Compound & Space group & Case & Method & Remark & Result & experiment \\
\hline
tetragonal Y4Ag3Zn & P4/mmm, tetragonal & - & DFT (r2SCAN) & - & lattice constant a 3.608 Å; lattice constant c 14.44 Å; density 6.579 g/cm³; mean distance to the nearest neighbour 3.118 Å & - \\
monoclinic TiTaSe4 & C2/m, monoclinic & in the unit cell of HfTaSe4 & rev-vdW-DF2 & - & density of states within about 0.2 eV of the Fermi level 0.525 states/eV per atom & - \\
C4H5BrN2O & P-1 & at 3 GPa & rVV10 & - & mean electron mass 2.40 m_e & - \\
orthorhombic Cu3InSe6 & Cmmm, orthorhombic & - & PBEsol+DMFT & - & calculated band gap 0.00 eV & - \\
monoclinic C3H4I2O2 & P2_1/c, monoclinic & under 1.5 GPa pressure & DFT (LDA) & - & mean electron mass 3.75 m_e & - \\
cubic RhBiTe & P2_13, cubic & under 3 GPa pressure & DFT (r2SCAN) & - & lattice constant a 6.510 Å; density 10.58 g/cm³; mean distance to the nearest neighbour 2.680 Å; mean distance from the Te site to its 4 nearest neighbours 2.720 Å & RhBiTe (pyrite type) at ambient pressure: density 10.61 g/cm³ (298 K, X-ray density) \\
ZrSnPt2Se8 & P1 & +2% biaxial strain in the (001) plane & LDA (VWN) & - & calculated smallest direct gap 0.796 eV & - \\
trigonal PbH2S2 & P-3m1, trigonal & - & vdW-DF & - & volume 23.0 Å³/atom & - \\
monoclinic ZrTi2VC4 & C2/m, monoclinic & under biaxial strain of -1.2% in the (001) plane & PET-MAD-S 1.6 (machine-learned potential) & - & energy relative to the unstrained cell 5.074 meV/atom; mean in-plane stress, positive in tension -6.524 GPa & - \\
orthorhombic Fe3Pt4Al & Pmmm, orthorhombic & - & DFT (r2SCAN) & - & net moment 1.33 μB/atom & - \\
VTi5ZrN7 & R3m & - & r2SCAN+rVV10 & - & density of states within about 0.4 eV of the Fermi level 0.457 states/eV per atom & - \\
Sn5Pb4Si3 & P3m1 & - & DFT (r2SCAN) & - & density of states within about 0.4 eV of the Fermi level 0.195 states/eV per atom & - \\
tetragonal Nb3Al & P4/mmm, tetragonal & - & hybrid DFT (HSE06) & doubtful & mean Fermi velocity 4.591 10⁵ m/s & - \\
monoclinic Mo2ReS4Se2 & Cm, monoclinic & +1.5% (001) biaxial strain, out-of-plane dimension fixed & r2SCAN+D3(BJ) & - & mean distance to the nearest neighbour 2.414 Å; shortest distance from Se to its first shell of neighbours 2.524 Å; longest distance from Se to its first shell of neighbours 2.535 Å & - \\
trigonal Ge3SeTe2 & P3m1, trigonal & - & rev-vdW-DF2 & - & volume 26.0 Å³/atom & - \\
cubic IrSn2 & Fm-3m, cubic & under biaxial strain of -0.8% in the (001) plane & DFT (LDA) & - & density of states within about 0.2 eV of the Fermi level 0.453 states/eV per atom; mean Fermi velocity 7.326 10⁵ m/s & - \\
SnSi7C2 & Cm & - & DFT (r2SCAN) & - & volume 17.0 Å³/atom & - \\
orthorhombic Ca2AlNS2 & Cmc2_1, orthorhombic & - & DFT (r2SCAN) & - & volume 21.2 Å³/atom & - \\
trigonal ordered In2.5Al0.5P2Bi & P3m1, trigonal & - & DFT (LDA) & - & calculated band gap 0.00 eV & - \\
cubic Ta6PtAl & Pm-3, cubic & - & DFT (PBEsol) & - & volume 17.0 Å³/atom & - \\
tetragonal Hf3FeRh2 & P4/mmm, tetragonal & under biaxial strain of +2.4% in the (001) plane & MS2 & - & net moment 0.13 μB/atom & - \\
monoclinic ordered TiV2Mo0.5W0.5C2 & Cm, monoclinic & - & hybrid DFT (HSE06) & - & density of states within about 0.4 eV of the Fermi level 0.305 states/eV per atom & - \\
Zn2HgSe3 & P1 & - & DFT (PBEsol) & - & volume 21.8 Å³/atom & - \\
Fe2Ni3Cu & P4/mmm & +1.5% biaxial strain in the (110) plane & DFT (PBEsol) & - & density of states within about 0.2 eV of the Fermi level 0.754 states/eV per atom; spin polarisation near the Fermi level -39.99 %; largest spin moment on one atom 2.528 μB; energy relative to the unstrained cell 3.034 meV/atom; mean in-plane stress, positive in tension 2.832 GPa & - \\
Mg6GeO8 & Fm-3m & +1.6% biaxial strain in the (001) plane, other dimensions held & rigid-ion Morse (force field) & - & energy relative to the unstrained cell 5.203 meV/atom; mean in-plane stress, positive in tension 4.893 GPa & - \\
tetragonal ordered In0.2Al0.8As0.8Sb0.2 & I-4m2, tetragonal & - & PET-OMat-S (machine-learned potential) & without LO-TO splitting & top optical phonon 359 cm-1 & - \\
cubic V3Co & Pm-3n, cubic & +3% [110] uniaxial strain, lateral dimensions fixed & DFT (r2SCAN) & - & energy relative to the unstrained cell 12.40 meV/atom; uniaxial stress, positive in tension 10.43 GPa & - \\
hexagonal Hf2CS & P6_3/mmc, hexagonal & in the unit cell of Hf2CSe & PET-MAD-S 1.6 (machine-learned potential) & - & bulk modulus 137 GPa & - \\
rhombohedral Co2ZnSn4 & R-3m, rhombohedral & - & PET-OMat-S (machine-learned potential) & - & volume 19.7 Å³/atom & - \\
rhombohedral AgRh7 & R-3m, rhombohedral & - & DFT (PBEsol) & - & volume 13.9 Å³/atom & - \\
hexagonal Al2CuAgO4 & P-6m2, hexagonal & - & DFT (r2SCAN) & - & lattice constant a 2.863 Å; lattice constant c 11.78 Å; density 5.747 g/cm³; mean distance to the nearest neighbour 1.918 Å & - \\
rhombohedral CsGeF3 & R3c, rhombohedral & - & DFT (r2SCAN) & - & energy of formation -2.64 eV/atom & - \\